Calculated properties

4H-silicon carbide, defect pair of the carbon self-interstitial and a hydrogen interstitial, 4H polytype, charge 0, spin 1/2, about Cs symmetry, nucleus: C with 4 Si at 1.85 to 1.91 Å, 2.75 Å from the atom with the most spin, mean of 2 alike
functional: DFT-HSE06
principal ¹³C hyperfine value (smallest in size): 26.6 MHz
principal ¹³C hyperfine value (middle in size): 26.7 MHz
principal ¹³C hyperfine value (largest in size): 35.3 MHz
core-polarization part of the isotropic ¹³C hyperfine coupling: -2.18 MHz

bare Mo(110) slab, N atom (bonded to 2 C and Si, and to Mo of the surface) of intact adsorbed SiH3(NiPr2), surface concentration Γ = 0.89 nm⁻²
functional: PBEsol ΔSCF on r2SCAN+rVV10 geometries
remark: not checked against measurements; at best metastable, as a reacted form is lower
core-level N 1s binding-energy shift (relative to N bonded to 2 C and Si in gaseous SiH3(NiPr2), after adding the adsorbate-free surface's work function): -0.28 eV

AlF$_{2}$I on the mixed aluminum/rhodium-terminated RhAl (110) surface
functional: rev-vdW-DF2
remark: this method missed its lab check; a pose with a barely broken bond is lower; some starts fell apart, so it may be short-lived
adsorption energy (negative if bound): -2.04 eV
formation energy (against Al(s), HF(g), HI(g) and H2(g)): -5.42 eV

organosilicate glass (SiCOH) with two methyl groups to three Si (modelled as Si27C18O45H54), reaction Si-O + CH3OH → Si-OCH3 + H-O of one molecule with one Si-O bond, at one 1.63 Å bond picked for a low transition state and for a low product, with the attacked Si bonded to 4 O, and the leaving O to 2 Si at an angle of 126° to the bond
functional: r2SCAN on r2SCAN+rVV10 geometries
remark: the same calculation in r2SCAN+rVV10 missed its lab check on reaction energies; the glass is a bond-switching model
reaction energy (from the free gas and the empty glass, negative if favourable): -0.27 eV